First-principles data

Compound  Space group  Case  Functional  Remark  ΔE<sub>sub</sub> [eV]
Cu<sub>2</sub>ZnSnSe<sub>4</sub> (CZTSe)  I-42m, tetragonal  Ge<sub>Se</sub>, substitution level 1/16  r²SCAN  -  2.2
LiScRhSb  F-43m, cubic  Pd<sub>Rh</sub>, substitution level 1/8  r²SCAN  doubtful  1.2
La<sub>4</sub>RhGa<sub>3</sub>  Pmm2, orthorhombic  Zr<sub>La</sub> (next to 7 Ga), substitution level 1/16  GGA-PBEsol  -  0.5
ordered In<sub>0.25</sub>Ga<sub>0.75</sub>Se  Pmm2, orthorhombic  P<sub>Se</sub> (site 2 of 4), substitution level 1/16  N12  doubtful: it includes the strain energy of another functional's geometry  1.6
ordered In<sub>0.25</sub>Ga<sub>0.25</sub>Al<sub>0.5</sub>P  I-42m, tetragonal  Ge<sub>Al</sub>, substitution level 1/16  r2SCAN+D3(BJ)-ATM  -  2.5
GaAl3B2As6  P3m1  Ge substituting for As (site 3 of 6), 1 in 24  r²SCAN  -  2.0
wurtz-stannite Cu<sub>2</sub>HgSiSe<sub>4</sub>  -  Te<sub>Hg</sub>, substitution level 1/4  GGA-PBEsol  doubtful  1.7
La<sub>4</sub>Si<sub>2</sub>Sb  I-42d, tetragonal  Ge<sub>Si</sub>, substitution level 1/8  r²SCAN  -  -0.5
ε-FeSi-type nickel monosilicide  -  Cd<sub>Ni</sub>, substitution level 1/16  r²SCAN  -  4.4
Ba<sub>4</sub>GeP  Fddd, orthorhombic  Si<sub>Ge</sub>, substitution level 1/4  mBEEF  doubtful: it includes the strain energy of another functional's geometry  0.4
MoP (molybdenum phosphide)  P3m1, trigonal  Br<sub>P</sub>, substitution level 1/18  r²SCAN  -  3.8
HgIn<sub>2</sub>Se<sub>2</sub>Te<sub>2</sub>  C2, monoclinic  Ga<sub>In</sub> (site 1 of 2), substitution level 1/10  HSE  -  0.0
Mg<sub>2</sub>VRh<sub>5</sub>B<sub>2</sub>  P4/mbm, tetragonal  Ta<sub>V</sub>, substitution level 1/4  AM05  doubtful: it includes the strain energy of another functional's geometry  -0.2
Mg<sub>3</sub>Nb<sub>6</sub>O<sub>11</sub>  P-3m1, trigonal  Ga<sub>Mg</sub> (4-fold site), substitution level 1/6  GGA-PBEsol  -  2.8
monoclinic arsenic triselenide  P2<sub>1</sub>/c, monoclinic  Te<sub>Se</sub> (site 1 of 3), substitution level 1/24  rev-vdW-DF2  doubtful: it includes the strain energy of another functional's geometry  0.4
stannite-type Cu<sub>2</sub>CdSnTe<sub>4</sub>  -  P<sub>Cd</sub>, substitution level 1/4  r2SCAN+D3(BJ)  -  2.8
TiRh<sub>2</sub>Sn  I4/mmm, tetragonal  Mn<sub>Ti</sub>, substitution level 1/8  DFT-LDA  doubtful: it includes the strain energy of another functional's geometry  2.0
In<sub>5</sub>N<sub>3</sub>P<sub>2</sub>  Cm, monoclinic  Pb<sub>In</sub> (site 3 of 5), substitution level 1/15  r²SCAN  -  1.4
SrCaPb  Pnma, orthorhombic  Ga<sub>Pb</sub>, substitution level 1/8  r²SCAN  -  1.4
L12 Pt3Sn  Pm-3m  Mo substituting for Sn, 1 in 8  PET-OMat-S (machine-learned potential)  -  0.9
PbB<sub>2</sub>ZrO<sub>6</sub>  R-3, rhombohedral  Ga<sub>Pb</sub>, substitution level 1/7  HSE  doubtful: it includes the strain energy of another functional's geometry  2.1
ordered Hg<sub>0.4</sub>Zn<sub>0.6</sub>Se<sub>0.8</sub>Te<sub>0.2</sub>  Cm, monoclinic  Cd<sub>Hg</sub> (site 2 of 2), substitution level 1/6  MACE-MPA-0 (machine-learned potential)  -  -0.9
Mg<sub>4</sub>IrZn  I4/mcm, tetragonal  Co<sub>Ir</sub>, substitution level 1/8  TM  doubtful: it includes the strain energy of another functional's geometry  1.4
BaPd2Al  R-3m  Zn substituting for Al, 1 in 8  DFT-LDA  doubtful: it includes the strain energy of another functional's geometry  0.7